Simulation summary

Within r2SCAN, MgSc$_{3}$Fe$_{2}$ (space group P4/mmm, No. 123) is found to have a calculated band gap of 0.0 eV.
Within AM05, the (101) surface of MnAl (space group I41/amd) (9.9 Å film) is found to have a WF of 3.5 eV.
The (010) surface of LiAlSe2 (space group Pna21) (4.1 Å film) was studied in MGGAC, where its ionization potential equals 6.7 eV.
Within r2SCAN, the (100) surface of nickel disulfide (NiS$_{2}$) (space group Pnnm, No. 58) (13.6 Å slab) is found to have a ⟨d$_{NN}$⟩ of 2.128 angstrom, a separation of the film's two opposite outermost atomic planes of 12.95 angstrom and a closest atom–atom distance of 2.034 angstrom.
Within MS-PBEl, Cr3Si-type Mo$_{3}$Al is found to have a near-Fermi-level density of states (DOS, window half-width ≈ 0.4 eV) of 0.429 states/eV per atom.
Mg4ZrTiO8 (space group P-1) was studied in PBEsol (remark: doubtful), where its CBM effective mass equals 3.05 m_0.
Within OFR2, Te substituting for I in SbSI (space group C2/m) (1 in 12) is found to have a total magnetic moment per cell of 0.942 μB and a largest local spin magnetic moment μ$_{spin}$ of 0.319 μB.
Within HSE06, the (010) surface of Cd5S2Se2Te (space group Cm) (4.3 Å film) is found to have an electron affinity of 3.4 eV.
Within r2SCAN, the (100) surface of CaCuPtGe$_{2}$ (space group I$\bar{4}$m2, No. 119) (4.2 Å slab) is found to have a WF of 3.8 eV.
A neutral arsenic monovacancy in K$_{2}$PtAs$_{2}$ (space group C2/c, No. 15) (30-atom simulation cell) was studied in r2SCAN, where its avg. 1NN radial relaxation around the defect (+ outward, − inward) equals -0.261 angstrom and its displacement d$_{max}$ of the most displaced host atom equals 0.817 angstrom.
The (100) surface of aluminum antimonide (AlSb) (space group P4$_{2}$/mnm, No. 136) (7.5 Å slab) was studied in optPBE-vdW, where its ionization potential equals 4.8 eV. Experimentally, AlSb (F-43m) has an ionisation energy of 5.2 eV.
Within r2SCAN, a neutral tantalum-on-molybdenum antisite (next to 4 Mo and 4 Ta) in ordered Ta$_{0.5}$Nb$_{0.5}$Mo (space group Pmmm, No. 47) (32-atom simulation cell) is found to have a near-Fermi-level density of states (DOS, window half-width ≈ 0.4 eV) of 0.727 states/eV per atom.
Within HSE06, the (100) surface of SrPdAl$_{3}$ (space group I4mm, No. 107) (6.5 Å slab) (remark: doubtful) is found to have a near-Fermi-level density of states (DOS, window half-width ≈ 0.2 eV) of 0.376 states/eV per atom.
Within HSE06, MgRh2Al (space group P4/mmm) is found to have a near-Fermi-level density of states (DOS, window half-width ≈ 0.4 eV) of 0.237 states/eV per atom.
A neutral cobalt-on-nickel antisite (site 1 of 2) in CoNi$_{2}$CuAl$_{4}$ (space group P4mm, No. 99) (32-atom cell, chemical potentials of the pure elements) was studied in PBEsol, where its defect formation energy equals 0.2 eV.
Within PBEsol, ScMnRuSi$_{2}$ (space group I$\bar{4}$m2, No. 119) is found to have a near-Fermi-level density of states (DOS, window half-width ≈ 0.4 eV) of 0.525 states/eV per atom, a spin polarization ratio near the Fermi energy of -10.05 % and a largest local spin magnetic moment μ$_{spin}$ of 2.455 μB.
Within HSE06, Nb$_{10}$Ge$_{7}$ (space group P$\bar{3}$1m, No. 162) is found to have a calculated band gap of 0.0 eV.
The (110) surface of Ti$_{3}$MnPd$_{4}$ (space group P4/mmm, No. 123) (8.7 Å slab) was studied in vdW-DF3-opt1, where its WF equals 4.6 eV.
Within r2SCAN, a 2D form of arsenic telluride (As$_{2}$Te$_{3}$) is found to have an electron affinity of 4.3 eV.
A selenium-for-antimony substitution in LaYSbBi (space group R3m, No. 160) (1 of 7 replaced) was studied in LDA (remark: doubtful: it includes the strain energy of another functional's geometry), where its energy of substitution equals -1.6 eV.
Mn$_{2}$IrO$_{4}$ (space group Cmmm, No. 65) was studied in SevenNet-0 (machine-learned potential), where its G$_{VRH}$ equals 30.85 GPa, its Hill-averaged Young's modulus equals 83.00 GPa, its largest normal-mode wavenumber at the simulation cell's Brillouin-zone center equals 462.4 1/cm, its ν$_{H}$ equals 0.345, its polycrystalline longitudinal sound velocity equals 4.392 km s⁻¹ and its polycrystalline shear wave velocity equals 2.136 km s⁻¹.
A (100) film of MgLaY (about 8 Å thick, with Cd for the outermost Mg) was studied in PBEsol, where its ⟨d$_{NN}$⟩ equals 3.221 angstrom, its z$_{max}$ − z$_{min}$ of the atomic positions equals 5.447 angstrom and its nearest-neighbour distance from a substitution site to the rest of the slab equals 3.085 angstrom.
The neutral argon interstitial in Sr$_{3}$Ag$_{8}$Sn (space group Cm, No. 8) (36-atom simulation cell) was studied in BEEF-vdW, where its near-Fermi-level density of states (DOS, window half-width ≈ 0.4 eV) equals 0.416 states/eV per atom.
TiSn$_{2}$S$_{2}$SeTe$_{3}$ (space group P1, No. 1) was studied in MS-B86bl (remark: doubtful: it includes the strain energy of another functional's geometry), where its formation energy per atom equals -0.4 eV/atom.
Within r2SCAN, the (11$\bar{2}$0) surface of GaAl$_{2}$B$_{2}$As$_{5}$ (space group R3m, No. 160) (7.5 Å slab) is found to have a surface energy of 0.6 J/m².
Within PBEsol, the (11$\bar{2}$0) surface of hexagonal ditantalum nitride (space group P$\bar{3}$1m, No. 162) (5.3 Å slab) is found to have a WF of 3.9 eV.
Within HSE06, the (0001) surface of Rh$_{2}$In$_{3}$ (space group P$\bar{3}$m1, No. 164) (10.9 Å slab) is found to have a calculated band gap of 0.0 eV.
Rh substituting for Mg in wurtzite MgTe (space group P63mc) (1 in 18) was studied in LDA (remark: doubtful: it includes the strain energy of another functional's geometry), where its energy of substitution equals 3.8 eV.
Within r2SCAN, a neutral strontium monovacancy (site 6 of 7) in ordered Ba$_{0.0625}$Sr$_{0.9375}$ (space group P4/mmm, No. 123) (32-atom simulation cell) is found to have an avg. 1NN radial relaxation around the defect (+ outward, − inward) of -0.032 angstrom and a displacement d$_{max}$ of the most displaced host atom of 0.145 angstrom.
A 2D form of HfTiVSe$_{6}$ was studied in PBEsol, where its WF equals 5.3 eV.
Within vdW-DF-C09, an aluminum-for-zinc substitution in AgZn$_{2}$MnS$_{4}$ (space group I$\bar{4}$2m, No. 121) (1 of 8 replaced) is found to have a near-Fermi-level density of states (DOS, window half-width ≈ 0.4 eV) of 0.277 states/eV per atom, a spin polarization ratio near the Fermi energy of 97.93 %, a total magnetic moment per cell of 17 μB and a largest local spin magnetic moment μ$_{spin}$ of 3.956 μB.
Within HSE06, a rhodium-for-cobalt substitution in CoCuO$_{3}$ (space group R$\bar{3}$, No. 148) (1 of 8 replaced) is found to have a largest local spin magnetic moment μ$_{spin}$ of 1.011 μB.